Computed values

compound  symmetry  case  method  result
Al1 Ca1 Ga2  Pnma, orthorhombic  -  r2SCAN  unit-cell parameter a 7.344 angstrom; b-axis lattice constant 4.098 angstrom; lattice parameter c 11.21 angstrom
Se1 Te1 Y2  P63/mmc, hexagonal  -  r2SCAN  unit-cell parameter a 4.149 angstrom; lattice parameter c 14.21 angstrom
Al5 Ni4 Ru1  P4/mmm, tetragonal  Pb_Al center (site 3 of 3), 1/20 substitution  r2SCAN  unit-cell parameter a 2.941 angstrom; lattice parameter c 14.30 angstrom; average distance from the dopant site to its 14 nearest neighbors 2.765 angstrom; relative variation of the volume per atom 2.240 %
ScHfRuIr  Imm2  -  r2SCAN  unit-cell parameter a 4.560 angstrom; b-axis lattice constant 4.561 angstrom; lattice parameter c 6.438 angstrom; density ρ 12.82 g/cm3; mean distance to the closest neighbouring atom 2.791 angstrom; mean separation ⟨d⟩ between hafnium and its 8 closest neighbors 2.791 angstrom